| Formula | Space group | System | Method | Remark | Result |
|---|---|---|---|---|---|
| P21/c ZrO₂ co-doped with 12.5% Al and 6.25% Ti on the cation sublattice, charge-compensated by vacancies on 3.12% of O sites | - | fully relaxed Zr₂₆Al₄Ti₂O₆₂ supercell, one special quasi-random structure | LDA | - | mean static dielectric constant at fixed strain 19.2; minimum principal value of the static relative permittivity tensor at fixed strain 16.3; intermediate principal component of the static permittivity tensor (clamped) 19.6; maximum principal value of the clamped static dielectric tensor (constant strain) 21.8 |
| wurtzite AlN | P63mc | O on N's site next to a vacancy of N, charge -1, spin 1/2, about Cs symmetry, nucleus: Al with 3 N at 1.91 to 1.95 Å, 2.65 Å from the atom with the most spin, mean of 2 alike | HSE06 | - | ²⁷Al quadrupolar coupling constant 5.68 MHz; η_Q 0.15; spin density integrated over the atom's Voronoi cell 0.197 electrons; s-projected spin magnetization within the atom's PAW sphere 0.037 electrons; spin-up minus spin-down p occupation in the atom's PAW sphere 0.046 electrons; d-orbital spin population in the atom's PAW sphere 0.007 electrons |
| amorphous Al₂O₃ with 7.2 OH/nm² | - | reaction MoCl5 → MoCl4* + Cl* at a full inhibitor layer of butanoic acid (bound by nPrCOOH + OH* → C4H7O2* + H2O; 4.5 per nm²), lateral cell area 1.11 nm², under 10 Pa of gas | transition-state theory on rev-vdW-DF2//r2SCAN+rVV10 | not checked against measurements; from a constrained structure, not a true saddle; one patch of a glass that a learned potential made; the slab has a lower form; with estimated vibrations | common logarithm of the forward reaction rate coefficient (per second, from the adsorbed state) at 400 °C -14.3 |
| polar orthorhombic HfO₂ | Pca2₁ | Ta diffusing interstitially, path: the lowest for long-range travel along one line, charge +2 | HSE06 | depends on the cell's size; a rival form or path lies close; not checked against measurements | pressure derivative of the migration barrier, dE_m/dP 5.2 Å^3 |
| short-circuited IrO₂(101)/AlN(0001)/IrO₂(101) capacitor with a wurtzite film and O-terminated electrodes | - | single polar domain, 8 cation layers thick, IrO₂ (rutile structure) strained to the film's in-plane lattice | TASK on r2SCAN+rVV10 geometries | the same calculation in r2SCAN+rVV10 missed its lab check; an electrode reconstructed; an interface reacted; includes any change in the interface's bonding | n-type Schottky barrier for P away from the electrode relative to P toward it 0.42 eV |
| reaction Ti(CH3CH(CH3)O)3* → Ti(CH3CH(CH3)O)2* + CH3CH(CH3)O* on Al-terminated γ-TiAl(110) | - | - | harmonic transition-state theory on rev-vdW-DF2 | this method missed its lab check on barriers; the program warned about an electronic state | log₁₀ of the forward rate constant k_f (s⁻¹) at 200 °C 2.3; log₁₀ of the forward rate constant k_f (s⁻¹) at 300 °C 4.0; log₁₀ of the forward rate constant k_f (s⁻¹) at 400 °C 5.2; log₁₀(k_−1/s⁻¹), reverse step, per site with θ = 1 for each reacting adsorbate, T = 300 °C 8.4 |
| bare TiC(100) | - | reaction MoCl5 → MoCl4* + Cl*, 1.21 nm² cell, gas at 10 Pa | transition-state theory on optB88-vdW//r2SCAN+rVV10 | r2SCAN+rVV10 missed its lab check on sticking probabilities; the product can fall back, so it assumes a further step that takes 1 s | lg(r_net / s⁻¹) per site, competing pathways excluded, T = 150 °C 1.3; lg(r_net / s⁻¹) per site, competing pathways excluded, T = 250 °C 2.8; lg(r_net / s⁻¹) per site, competing pathways excluded, T = 350 °C 2.5; lg(r_net / s⁻¹) per site, competing pathways excluded, T = 450 °C 2.2 |
| aqueous [Te(C3H2O4)(OH)5]⁻ | - | octahedral, singlet, ligand bound by 1 carboxyl O; ligand, in any protonation state: malonate | ωB97M-V/SMD//B3LYP-D4 with 12 explicit outer waters | - | net intrinsic atomic orbital charge of the outer-sphere water molecules -0.15 e |